First-principles data

| Crystal | Space group | Case | Theory | Result |
|---|---|---|---|---|
| Zn5S3SeTe | Imm2 | -1% biaxial strain in the (001) plane | LAK | average electron effective mass 0.18 m_0 |
| PdAu3Ag intermetallic | P3m1 | - | PET-OMat-S (machine-learned potential) | average volume per atom 19.7 Å^3/atom |